formula	space group	case	method	remark	result
aqueous GeH2(SiH3)-SiH3 + HF + H3O⁺ reaction (Ge–Si cleavage, SiGe cluster model)	-	dissociative pathway, +3 explicit H2O, 1 M etchant preassociated	B3LYP-D4/C-PCM	this method missed its lab check; ωB97M-V's barriers for Ge and SiGe are far above those from measured etch rates	ΔG at 25 °C from the lower to the upper of the two points defining the ωB97M-V barrier 185.3 kJ mol⁻¹
adsorbed nickel cluster of 3 atoms on clean TaC(100)	-	most stable configuration found, no reaction with the surface	r2SCAN+rVV10	this method missed its lab check	energy gain per atom on clustering of isolated adatoms (positive if clustering is favorable) 0.68 eV; single-atom removal energy, referenced to an isolated adatom on the surface 0.94 eV; excess energy per atom relative to the bulk metal 0.77 eV; average binding energy per atom of the supported cluster, free-atom reference (positive = bound) 4.08 eV
monoclinic zirconia	P21/c	point defect Se_O, O site surrounded by 3 Zr atoms averaging 2.09 Å away, m_tot(q = +1) = 1 μB, m_tot(q = 0) = 0 μB	DD-r2SCAN	it has rearranged away from the named sites; one charge is never the lowest (negative U); such values missed their lab check	Franck–Condon shift d_FC in charge state +1, from the geometry of charge state 0 1.01 eV; Huang–Rhys factor for lattice relaxation after the charge-state change 0 → +1, evaluated in charge state +1 30; effective harmonic phonon energy of the q = +1 potential energy curve in the +1/0 configuration coordinate diagram 27 meV; Franck–Condon shift d_FC in charge state 0, from the geometry of charge state +1 1.26 eV; Huang–Rhys factor for lattice relaxation after the charge-state change +1 → 0, evaluated in charge state 0 36; effective harmonic phonon energy of the q = 0 potential energy curve in the +1/0 configuration coordinate diagram 30 meV
cyclo[CCCH2CH2CCCH2CH](ads) on Ir(100)	-	-	rev-vdW-DF2	-	shortest interfacial C–Ir bond, adsorbate C to surface Ir 2.08 Å; d_max(C-C) within the adsorbate 1.59 Å
wurtzite aluminum nitride	-	point defect Pt_Al, charge -1, spin 1, about Cs symmetry, nucleus: N with 4 Al at 1.90 to 1.91 Å, 3.05 Å from the atom with the most spin	r2SCAN on HSE06 geometries	-	spin-up minus spin-down electron count in the atom's Voronoi cell 0.045 electrons
clean (110) surface of molybdenum	-	loss peak (mostly the symmetric C-H stretch of CH3 bonded to Si) in the infrared difference spectrum (after less before, reacting groups only, field normal to the surface, 20 cm-1 line width) of the step Cl* + SiMe3* → SiMe3Cl (earlier: SiMe3Cl dissociates at its bond to Cl), cell covering 1.1 square nanometres	r2SCAN+rVV10	not checked against measurements; the product may have lower forms	integrated IR intensity of a single line as high as the loss peak, per cell 8.0 km/mol
reaction Ni(tmeda)Cl2* → Ni(tmeda)Cl* + Cl* on Al/Ni-terminated NiAl(110) precovered with 21.9 Ni per nm²	-	1.64 nm² cell, tmeda: tetramethylethylenediamine	rev-vdW-DF2	this method missed its lab check on clean surfaces' barriers; the program warned about an electronic state; an adsorbed state may be short-lived; further bonds break past the saddle	E_TS − E_IS, with the adsorbed reactant as initial state 0.05 eV
the aqueous cleavage of the Si-O bond of Si(CF3)(OH)2-OSiH3 (a cluster model of a low-k film or a silane's monolayer) by F⁻	-	3 further explicit waters, etchant at 1 mol/L, associative path	r2SCAN-D4/SMD//B3LYP-D4	this method missed its lab check	Gibbs free energy barrier at 25 °C (largest rise from the reactants or any preceding minimum) 66.8 kJ mol⁻¹; per-bond log10 TST rate (rate in s⁻¹) for 1 M etchant at T = 25 °C 1.1
amorphous SiO2 surface with 4.1 OH groups per nm²	-	band of the C-C stretch of CH3 bonded to C (mixed with the N-C stretch of CH3 bonded to N; N-C stretch of CH2 bonded to C and N; the higher in wavenumber of 2 such; one mode per cell) at the reacting site after the step O-H* + (O)2Hf(NEtMe)2* → (O)3Hf(NEtMe)* + HNEtMe (earlier: Hf(NEtMe)4 binds at O-H and loses NEtMe as HNEtMe, then the grafted group loses NEtMe as HNEtMe to another O-H), cell covering 1.5 square nanometres	rev-vdW-DF2	one small patch, and a learned potential made the glass; the product may have lower forms	d_avg of the bonds involved in the stretching mode 1.528 Å
(Mg, Nb) co-doped monoclinic Hf0.5Zr0.5O2 (P21/c) with 6.25% Mg and 12.5% Nb on the cation sites	-	unstressed, disorder represented by a single Hf13Zr13Nb4Mg2O64 quasirandom cell	r2SCAN+rVV10	-	average Born effective charge of Nb 6.09 e; average Born effective charge of Hf 5.20 e; average Born effective charge of Zr 5.30 e; average Born effective charge of Mg 2.42 e; average Born effective charge of O -2.59 e
GaSb (F-43m) with Te on 6.25% of the Sb sites (1.1×10²¹ cm⁻³)	-	periodic array of neutral dopants, at the undoped r2SCAN+rVV10 lattice, no spin-orbit coupling	LAK on r2SCAN geometries	not checked against measurements	Fermi energy referenced to the CBM (RBA, dopant-free host, same electron density) 0.571 eV; D(E_F) for rigid bands of the pure host at matched electron density 6.7e+21 per eV per cm³
reaction of SiH2(SiH3)-H with H3O⁺ in water that cleaves the Si-H bond by acid hydrolysis (cluster model of silicon)	-	1 M etchant, +3 explicit H2O, direct reaction, no adduct formed	PBE0-D3(BJ)/SMD//B3LYP-D4	this method missed its lab check; the change with temperature is unreliable; probably too high, as the hydronium must stay beside the bond	per-bond log10 TST rate (rate in s⁻¹) for 1 M etchant at T = 80 °C -7.4; per-bond log10 TST rate (rate in s⁻¹) for 1 M etchant at T = 160 °C -5.3